DFT results

formula; case; functional; remark; result
single Cu-for-Co substitution 1.9 Å under the mixed Co–Si termination of CoSi2(110); -; BEEF-vdW on rescaled rev-vdW-DF2 geometries; the same calculation in rev-vdW-DF2 missed its lab check on pure metals; "substitution energy (Cu taken from solid Cu, Co returned to ferromagnetic solid Co) 1.38 eV; segregation energy (from the like site 3.8 Å deep, negative if this site is favored) -0.08 eV"
Al in place of one Ir atom 2.3 Å below the Al/Ir-terminated IrAl(110) surface; -; r2SCAN+rVV10 on rescaled rev-vdW-DF2 geometries; the same calculation in rev-vdW-DF2 missed its lab check on pure metals; "substitution energy (Al taken from solid Al, Ir returned to solid Ir) 1.22 eV; segregation energy (from the like site 4.4 Å deep, negative if this site is favored) -0.76 eV"
Ru in place of one Ni atom 5.0 Å below the Ni/Si-terminated NiSi(010) surface; axes b < a < c; r2SCAN+rVV10 on rescaled rev-vdW-DF2 geometries; the same calculation in rev-vdW-DF2 missed its lab check on pure metals; substitution energy (Ru taken from solid Ru, Ni returned to ferromagnetic solid Ni) 0.06 eV
Br substituting for one Pt atom at a depth of 4.0 Å in Si-terminated PtSi(011); c > a > b cell setting; RPBE on rescaled rev-vdW-DF2 geometries; "the same calculation in rev-vdW-DF2 missed its lab check on pure metals; metastable, as a structure with a displaced host atom lies over 1 eV lower"; substitution energy (Br taken from gaseous HBr minus ½ H2, Pt returned to solid Pt) 5.65 eV